Simulation summary

Crystal; System; Functional; Remark; Nuclear quadrupole coupling constant C_Q of ⁶⁷Zn [MHz]
amorphous InGaZnO4; "Zn atom (bonded to 4 O; 3.80 Å from the defect) at interstitial H (charge -1; as a hydroxyl; nearest metals In at 2.5 Å, In at 2.5 Å, In at 2.6 Å, Zn at 2.9 Å and Ga at 3.1 Å)"; LAK on r2SCAN geometries; "such values missed their lab check; a learned potential made the glass; metals trap two of the electrons, and in HSE06 such forms are almost never as stable as charge +1; includes a lasting rearrangement of the glass; the sign means little, as η is near 1"; -26.5